Calculated properties

r²SCAN gives monoclinic ZnGa2P4 [P2_1] a crystallographic density D_x of 3.87 g/cm3, an energy relative to competing phases of 43 meV per atom and an atomisation energy per atom of 3.36 eV atom⁻¹.
r²SCAN+rVV10 predicts that trigonal In2HfBr6 [P-3] has a crystallographic density D_x of 5.16 g/cm3, an energy relative to competing phases of 14 meV per atom and an atomisation energy per atom of 3.55 eV atom⁻¹.
r²SCAN+rVV10 gives monoclinic NaAsSeS [Cc] a crystallographic density D_x of 3.58 g/cm3, an energy relative to competing phases of -14 meV per atom and an atomisation energy per atom of 3.19 eV atom⁻¹.
r²SCAN gives Pd4PtHgSe [P4/mmm] a crystallographic density D_x of 12.85 g/cm3, an energy relative to competing phases of 31 meV per atom, an atomisation energy per atom of 3.78 eV atom⁻¹ and an electronic DOS g(E_F) of 0.39 per eV per atom.
r²SCAN gives cubic RhPdBe2 [Fm-3m] a crystallographic density D_x of 8.73 g/cm3, an energy relative to competing phases of 14 meV per atom and an electronic DOS g(E_F) of 0.23 per eV per atom.
r²SCAN predicts that rhombohedral Li4ZnP2 [R-3m] has a crystallographic density D_x of 2.59 g/cm3, an energy relative to competing phases of 65 meV per atom and an atomisation energy per atom of 2.75 eV atom⁻¹.
r²SCAN predicts that hexagonal MoO3 [P6_3] has a crystallographic density D_x of 3.99 g/cm3, an energy relative to competing phases of 8 meV per atom and an atomisation energy per atom of 5.60 eV atom⁻¹. Experimentally, MoO3 (orthorhombic, Pnma) has a density of 4.692 g/cm³. Experimentally, MoO3 (rhombic, Pnma) has a cohesive energy of 5.5367 eV per atom (0 K).
r²SCAN gives tetragonal Cu2ZnSbSe4 [I-42m] a crystallographic density D_x of 5.51 g/cm3, an energy relative to competing phases of 69 meV per atom, an atomisation energy per atom of 3.06 eV atom⁻¹ and an electronic DOS g(E_F) of 0.44 per eV per atom.
r²SCAN+rVV10 predicts that monoclinic NaBePO4 [Pc] has a crystallographic density D_x of 2.43 g/cm3 and an atomisation energy per atom of 5.50 eV atom⁻¹. Measurements on NaBePO4 (beryllonite, P21/c) find a density of 2.81 g/cm³ (measured specific gravity).
r²SCAN gives Ag2WS4 [I-42m] a crystallographic density D_x of 4.91 g/cm3, an energy relative to competing phases of 63 meV per atom and an atomisation energy per atom of 4.03 eV atom⁻¹.
r²SCAN predicts that cubic Co2P [Fm-3m] has a crystallographic density D_x of 7.43 g/cm3, an atomisation energy per atom of 4.73 eV atom⁻¹ and an electronic DOS g(E_F) of 0.445 per eV per atom. Experimentally, Co2P (Pnma) has a density of 7.546 g/cm³ (x-ray).
r²SCAN gives β-CuGaO2 a crystallographic density D_x of 5.76 g/cm3, an energy relative to competing phases of 174 meV per atom and an atomisation energy per atom of 4.44 eV atom⁻¹. In experiments on CuGaO2 (R-3m), the density is 6.034 g/cm³ (X-ray).
r²SCAN+rVV10 gives orthorhombic Rb3BiO4 [Pmn2_1] a crystallographic density D_x of 4.82 g/cm3 and an atomisation energy per atom of 3.46 eV atom⁻¹.
r²SCAN gives hexagonal Th3Pd5 [P-62m] a crystallographic density D_x of 11.65 g/cm3, an energy relative to competing phases of -9 meV per atom, an atomisation energy per atom of 5.68 eV atom⁻¹ and an electronic DOS g(E_F) of 0.54 per eV per atom.
r²SCAN+rVV10 gives GaS [C2/m] a crystallographic density D_x of 3.88 g/cm3 and an atomisation energy per atom of 3.79 eV atom⁻¹. Experimentally, GaS (hexagonal (lamellar), P63/mmc) has a density of 3.86 g/cm³.
r²SCAN+rVV10 predicts that trigonal Ga2AsS2 [P-3m1] has a crystallographic density D_x of 4.11 g/cm3, an energy relative to competing phases of 44 meV per atom and an atomisation energy per atom of 3.67 eV atom⁻¹.
r²SCAN gives orthorhombic AlAsO4 [Cmmm] a crystallographic density D_x of 5.13 g/cm3, an energy relative to competing phases of 10 meV per atom and an atomisation energy per atom of 5.14 eV atom⁻¹. When AlAsO4 (P3121) is measured, the density is 3.25 g/cm³.
r²SCAN predicts that cubic KGdIrH6 [F-43m] has a crystallographic density D_x of 6.41 g/cm3, an energy relative to competing phases of 76 meV per atom, an atomisation energy per atom of 3.37 eV atom⁻¹ and an electronic DOS g(E_F) of 0.36 per eV per atom.
r²SCAN+rVV10 predicts that orthorhombic CsLuCdTe3 [Cmcm] has a crystallographic density D_x of 6.13 g/cm3, an energy relative to competing phases of -14 meV per atom and an atomisation energy per atom of 3.59 eV atom⁻¹. When it is measured, the density is 6.106 g/cm³ (orthorhombic, calculated from X-ray cell).
r²SCAN predicts that orthorhombic Al2CO [Pna2_1] has a crystallographic density D_x of 3.06 g/cm3, an energy relative to competing phases of 81 meV per atom and an atomisation energy per atom of 5.84 eV atom⁻¹. When Al2CO (wurtzite type, P63mc) is measured, the density is 3.09 g/cm³ (X-ray density, x-ray diffraction).
r²SCAN gives layered polysilane (SiH) a crystallographic density D_x of 1.39 g/cm3, an energy relative to competing phases of 38 meV per atom and an atomisation energy per atom of 3.47 eV atom⁻¹.
r²SCAN gives γ′-Fe3NiN a crystallographic density D_x of 7.47 g/cm3, an energy relative to competing phases of 54 meV per atom and an atomisation energy per atom of 4.74 eV atom⁻¹.
r²SCAN gives orthorhombic Y2RhB6 [Pmma] a crystallographic density D_x of 5.90 g/cm3, an energy relative to competing phases of 53 meV per atom, an atomisation energy per atom of 6.31 eV atom⁻¹ and an electronic DOS g(E_F) of 0.34 per eV per atom.
r²SCAN+rVV10 gives tetragonal Cs2NiI6 [I4/mmm] a crystallographic density D_x of 5.07 g/cm3, an energy relative to competing phases of 67 meV per atom and an atomisation energy per atom of 2.53 eV atom⁻¹.
r²SCAN predicts that rhombohedral Ca4HF8 [R-3m] has a crystallographic density D_x of 3.18 g/cm3, an energy relative to competing phases of 29 meV per atom and an atomisation energy per atom of 5.25 eV atom⁻¹.
r²SCAN+rVV10 predicts that hexagonal NaBaAs [P-62m] has a crystallographic density D_x of 4.37 g/cm3, an energy relative to competing phases of -77 meV per atom and an atomisation energy per atom of 3.22 eV atom⁻¹.
r²SCAN predicts that triclinic TlC4N3 [P-1] has a crystallographic density D_x of 3.23 g/cm3, an energy relative to competing phases of 387 meV per atom and an atomisation energy per atom of 5.48 eV atom⁻¹.
r²SCAN predicts that monoclinic ZrNbS4 [P2/m] has a crystallographic density D_x of 3.94 g/cm3, an energy relative to competing phases of 65 meV per atom, an atomisation energy per atom of 5.43 eV atom⁻¹ and an electronic DOS g(E_F) of 0.42 per eV per atom.
r²SCAN+rVV10 predicts that monoclinic Na3LuF6 [Cm] has a crystallographic density D_x of 4.73 g/cm3 and an atomisation energy per atom of 4.84 eV atom⁻¹.
r²SCAN gives hexagonal YbHg2 [P6/mmm] a crystallographic density D_x of 13.08 g/cm3, an energy relative to competing phases of -9 meV per atom, an atomisation energy per atom of 1.50 eV atom⁻¹ and an electronic DOS g(E_F) of 0.73 per eV per atom.
r²SCAN predicts that tetragonal LiTcAs [P4/nmm] has a crystallographic density D_x of 6.02 g/cm3, an atomisation energy per atom of 4.03 eV atom⁻¹ and an electronic DOS g(E_F) of 0.416 per eV per atom.
r²SCAN gives Er2NiGe6 [Amm2] a crystallographic density D_x of 8.18 g/cm3, an energy relative to competing phases of 18 meV per atom and an electronic DOS g(E_F) of 0.22 per eV per atom.